At the DFT-PBEsol level, W transport along the (11-23)/[1-100] symmetric tilt grain boundary in hexagonal close-packed Ru (remark: the same calculation in r2SCAN missed its lab check; may depend on the cell's width) shows an activation energy in the easiest direction minus the bulk value of -2.61 eV and a difference between grain-boundary and bulk activation energies plus segregation energy (lowest-barrier direction) of -2.98 eV.
At the DFT-r2SCAN level, Cl diffusion along the Σ13 (320)[001] symmetric tilt grain boundary in fcc Cu (remark: this method missed its lab check; may depend on the cell's width) shows an activation energy in the easiest direction minus the bulk value of -0.31 eV and a difference between grain-boundary and bulk activation energies plus segregation energy (lowest-barrier direction) of -1.59 eV.
According to RPBE, O diffusion along the Σ3 (110) twist grain boundary in bcc Mo (remark: the same calculation in r2SCAN missed its lab check; the path in the bulk is nearly flat, and its top is unsure) has an activation energy in the easiest direction minus the bulk value of 0.70 eV and a difference between grain-boundary and bulk activation energies plus segregation energy (lowest-barrier direction) of -0.57 eV.
According to DFT-r2SCAN, F atom migration along the coincidence-matched Rh(111)/TiN(111) heterointerface with N-terminated TiN (matched at 16:13 surface cells, rotated by 13.9°, TiN strained by -0.4% and -0.4%) (remark: this method missed its lab check; an idealized interface; metastable, as the host can rebuild around the defect; some host atoms leave their sites in the lowest form) has an activation energy in the easiest direction minus the bulk value of -0.72 eV and a difference between grain-boundary and bulk activation energies plus segregation energy (lowest-barrier direction) of -2.51 eV.
According to DFT-PBEsol, S diffusion along the coincidence interface of Ir(111) with bcc Ta(110) (matched at 6:5 surface cells, rotated by 19.5°, Ta strained by 0.8% and -1.3%) (remark: the same calculation in r2SCAN missed its lab check; an idealized interface; metastable, as the host can rebuild around the defect; may depend on the cell's width; the defect probably lies lower away from the interface) has an activation energy in the easiest direction minus the bulk value of -2.45 eV and a difference between grain-boundary and bulk activation energies plus segregation energy (lowest-barrier direction) of -4.00 eV.
According to DFT-PBEsol, Si self-diffusion along the Σ3 (111)[1-10] symmetric tilt grain boundary in diamond-cubic Si (charge 0) (remark: not checked against measurements; a filled level lies in the conduction band, so the defect's own charge may not be the cell's; not relaxed in its magnetic state) has an activation energy in the easiest direction minus the bulk value of -0.55 eV.